According to r2SCAN, Zn2Ga2Sn in I4/mmm has a perceptual lightness L* of 94, an a* of 0.00, a CIE b* of 0.00 and a C* of 0.00.
According to r2SCAN, SrPt5Ge2 in Immm has a volume of 18 A^3/atom.
According to r2SCAN+rVV10, SrCa5Bi6 in P2/m has a formation enthalpy of -0.9 eV per atom.
According to r2SCAN+rVV10, C8H12MnN10O2 in Cc has a stiffness coefficient c44 of 14.9 GPa, a stiffness coefficient c55 of 4.4 GPa, a stiffness coefficient c66 of 12.4 GPa, a stiffness coefficient c15 of 1.7 GPa, a stiffness coefficient c25 of 4.0 GPa and a stiffness coefficient c35 of 4.4 GPa.
At the r2SCAN shifted to the HSE06 gap level, ThFeAsN in P4/nmm shows a static refractive index n(0) of 3.61, a high-frequency dielectric constant of 13.1, a refractive index at a wavelength of 589 nm of 4.57, a static electronic birefringence of 0.747, a birefringence Δn at 589 nm of 1.625 and a threshold energy for direct absorption of 1 per micrometer of 1.02 eV.
According to HSE06, Al2VBr8 in C2/c has a calculated energy gap of 4.3 eV.
According to r2SCAN, RuIr in P-6m2 has a 4d-projected local density of states at the Fermi level per eV per ruthenium atom of 0.95 and a 5d-projected local density of states at the Fermi level per eV per iridium atom of 0.71.
At the r2SCAN level, MgRu2As2 in I4/mmm shows a ħω_p (intraband, unscreened) of 3.94 eV, a smallest principal Drude plasma energy ħω_p of 3.76 eV, a lowest plasmon energy of 18.09 eV, an absorptance averaged over the solar spectrum in the opaque limit of 54 %, a visible transmittance T_vis at a film thickness of 10 nm of 27 % and a hyperbolic window width of 0.00 eV.
According to r2SCAN+rVV10, Cs2PbPoSe in P2_1/m has a calculated spin-orbit-corrected direct band-gap energy of 0.93 eV.
At the r2SCAN+rVV10 level, Tl4TeSe in P2_1/m shows an average Bader volume of Tl of 29.5 Å³, an average Bader volume of Te of 38.5 Å³ and an average Bader volume of Se of 31.4 Å³.
According to r2SCAN, SrLaZn2 in P4/mmm has a shortest La–Zn bond length of 3.30 Å and a shortest Sr–Zn bond length of 3.30 Å.
According to r2SCAN+rVV10, LaPdScTe3 in P2_1/m has a 5d-projected local density of states at the Fermi level per eV per lanthanum atom of 0.066, a 4f-projected local density of states at the Fermi level per eV per lanthanum atom of 0.013, a 4d-projected local density of states at the Fermi level per eV per palladium atom of 0.062, a 3d-projected local density of states at the Fermi level per eV per scandium atom of 0.080, a 5s-projected local density of states at the Fermi level per eV per tellurium atom of 0.001 and a 5p-projected local density of states at the Fermi level per eV per tellurium atom of 0.030.
According to r2SCAN, Y2Ni5Zn5 in Pmmm has a formation enthalpy of -0.4 eV per atom.
At the r2SCAN level, Ru-99 Mossbauer data on Y2RuRhGe2 in Pmc2_1 shows a Ru isomer shift relative to Ru metal of -0.36 mm/s, a Ru quadrupole coupling constant of 0.48 mm/s, an electric field gradient V_zz at Ru of 6.17 ×10²¹ V/m² and an EFG asymmetry (Ru) of 0.35.
At the r2SCAN level, Rb3PdF6 in P2_1/c shows a formation enthalpy of -2.4 eV per atom.
At the r2SCAN level, CaCu2Zn2 in I4/mmm shows a NN Cu–Cu separation of 2.39 Å, a shortest Cu–Zn bond length of 2.48 Å and a shortest Ca–Cu bond length of 3.11 Å.
According to r2SCAN+U, AgCuFeF6 in C2/c has a stiffness coefficient c46 of -4.3 GPa.
According to r2SCAN, NdScNpO6 in P-31c has a volume of 15 A^3/atom.
According to r2SCAN, Y2IrGa3 in P6_3/mmc has a formation enthalpy of -0.8 eV per atom.
At the r2SCAN+rVV10 level, Cs6ZnS4 in P6_3mc shows a shortest Zn–S bond length of 2.42 Å and a shortest Cs–S bond length of 3.37 Å.
At the r2SCAN+rVV10 level, Fr2LaInBr6 in Fm-3m shows a calculated energy gap of 2.8 eV.
According to r2SCAN+rVV10, Cs2PtBr3Cl in Amm2 has a number of 3p electrons per chlorine atom in filled states of 5.5 and a DOS-weighted average of E − E_VBM over occupied Cl 3p states of -2.74 eV.
According to r2SCAN, SrMgZn2Ga in I4mm has a R at λ = 450 nm of 57 %, a R at λ = 550 nm of 63 %, a R at λ = 633 nm of 63 % and a R at λ = 650 nm of 63 %.
According to r2SCAN shifted to the HSE06 gap, B20 ruthenium monosilicide has a static refractive index n(0) of 5.21, a high-frequency dielectric constant of 27.1, a refractive index at a wavelength of 589 nm of 4.90, a threshold energy for direct absorption of 1 per micrometer of 0.83 eV, a calculated excess of the optical onset over the energy gap of 0.09 eV and a threshold energy for direct absorption of 10 per micrometer of 0.83 eV.